Calculated properties

Calculations on Se5 U1 Y1 in Pmmn with r²SCAN yield a cell volume per atom of 23 Å³/atom.
With r²SCAN, we obtain for As1 K1 Li2 in Pmmn a cell volume per atom of 23 Å³/atom.